Simulation summary

phenacite-type Ge3N4(0001) surface, 7.8 Å thick film
functional: HSE06@PBE
electron affinity: 4.93 eV

NaCl-type SrO(110) surface, 9.1 Å thick film
functional: DFT (PBEsol)
electron affinity: 1.41 eV
experiment: SrO (Fm-3m): electron affinity 1 eV

PbBrI [P3m1], 2D slab, 3 layers thick
functional: DFT (PBEsol)
remark: doubtful
electron affinity: 3.67 eV

CaCl2, thin film exposing the (111) face, t ≈ 8 Å, outermost Cl atoms replaced with Br
functional: DFT (PBE)
electron affinity: 2.83 eV

AuHO2 [Pmn21], 2D slab, 5 layers thick
functional: DFT-LDA
remark: doubtful
electron affinity: 5.80 eV

rutile GeO2 [P42/mnm], (001) surface, 5.8 Å film
functional: DFT (PBE)
electron affinity: 5.71 eV

Ga2TeSe, 2D slab
functional: PBE+D3(BJ)
remark: doubtful
electron affinity: 3.82 eV

PNbS4(100) surface [I-4], 5.6 Å thick film
functional: revPBE
remark: doubtful: the cells may differ in a second way, such as a distortion that only some of them made, so their differences needn't come from the stated change
electron affinity: 4.68 eV

MgZn3S3Se(010) surface [Cm], 5.8 Å thick film
functional: DFT (PBEsol)
electron affinity: 3.41 eV

SnO [Pnma], sheet, 1 layer
functional: HSE06 hybrid DFT
electron affinity: 2.58 eV
experiment: SnO (P4/nmm): electron affinity 3.8 eV (printed film about 4 nm thick, UPS)

B3NP2(100) surface [Imm2], 7.5 Å thick film
functional: r2SCAN meta-GGA
electron affinity: 4.58 eV

MnBiSbTe4 [R3m], 2D slab, 2 layers thick
functional: r2SCAN meta-GGA
electron affinity: 3.94 eV

GeSiO4(001) surface [P21/c], 4.7 Å thick film
functional: DFT (PBE)
electron affinity: 4.20 eV

In5GaSe6, 2D slab
functional: HSE06 hybrid DFT
electron affinity: 3.97 eV

Sn3SeTe2(010) surface [C2/m], 13.1 Å thick film
functional: TPSS
electron affinity: 3.86 eV

BiSbSeTe2 [C2/m], 2D slab, 1-layer
functional: PBE+D4
electron affinity: 4.37 eV

HfTiO4 [C2/m], (001) surface, 12.9 Å film
functional: DFT (PBEsol)
electron affinity: 3.59 eV

LaCuOS(100) surface [P4/nmm], 4.0 Å thick film
functional: DFT (PBE)
electron affinity: 2.92 eV

YAlO3(11-20) surface [R-3c], 7.9 Å thick film
functional: DFT (PBEsol)
electron affinity: 2.51 eV

Sb4SeTe5(010) surface [C2/m], 8.5 Å thick film
functional: DFT (PBEsol)
electron affinity: 4.17 eV

Ge3Si(100) surface [C2/m], H-terminated 13.0 Å slab
functional: vdW-DF
electron affinity: 3.77 eV

NaNO2(100) surface [Imm2], 3.5 Å thick film
functional: HSE06@PBE
electron affinity: 2.24 eV

InAlN2(11-20) surface [R3m], 8.3 Å thick film
functional: PBEsol+D3
electron affinity: 4.31 eV

MgCd2HgSe4(010) surface [Cm], 6.4 Å thick film
functional: DFT (PBEsol)
electron affinity: 4.15 eV